Simulation summary

zinc-blende BeTe(100) on a tetragonal InGaP2(001) [zincblende (100)] substrate, coincidence cell 4 by r²SCAN+rVV10 (remark: not checked against measurements) -> VBM of the film relative to the substrate 0.50 eV, CBM of the film relative to the substrate 1.15 eV